Calculated properties

Compound & Symmetry & Theory & Result \\
\hline
SrNb2O6 & P21/c, monoclinic & r²SCAN shifted to the HSE06 gap & refractive index for 589 nm light polarised parallel to the b-axis 2.13; principal refractive index at 589 nm (axis inclined 16° to c) 2.20; n(589 nm) at 16° from the a axis 2.25 \\
SrThBr6 & C2/m, monoclinic & r²SCAN+rVV10 shifted to the HSE06 gap & refractive index for 589 nm light polarised parallel to the b-axis 1.84; principal refractive index at 589 nm (axis inclined 13° to c) 1.87; n(589 nm) at 29° from the a axis 1.87 \\
CuCdNp2O8 & Cmmm, orthorhombic & r²SCAN shifted to the HSE06 gap & refractive index at 589 nm for light polarized along a 2.40; refractive index for 589 nm light polarised parallel to the b-axis 2.11; index of refraction along c at a wavelength of 589 nm 2.35 \\
NaCaGeO3(OH) & P21, monoclinic & r²SCAN shifted to the HSE06 gap & n(589 nm) at 31° from the a axis 1.65; refractive index for 589 nm light polarised parallel to the b-axis 1.65; principal refractive index at 589 nm (axis inclined 57° to c) 1.70 \\